TaAu5 (No. 12), (1 0 0)-oriented surface, 11.9 Å thick film | DFT-LDA | D(E) averaged from about 0.2 eV below to about 0.2 eV above E_F 0.417 states/eV per atom
Fr2PdH6 (No. 225), neutral interstitial hydrogen, 36-atom simulation cell | HSE06 hybrid DFT | calculated largest energy gap near the Fermi level 3.030 eV | calculated gap between the highest occupied and lowest unoccupied levels 3.030 eV | net spin magnetic moment per cell 1 Bohr magnetons
Ti4VGe3 (No. 15), substitutional tungsten impurity at the vanadium site, sublattice concentration 1/4 | OFR2 | D(E) averaged from about 0.4 eV below to about 0.4 eV above E_F 0.805 states/eV per atom
NaAgTa2N4 (No. 82) | vdW-DF3-opt1 | calculated VBM–CBM gap 1.7 eV